Calculated properties

As measured, Sn (α, Fd-3m) at ambient pressure has a band gap of 0.0 eV (300 K). When alpha-Sn (Fd-3m) (at 3 GPa) is calculated with r2SCAN meta-GGA, the calculated band gap is 0.0 eV.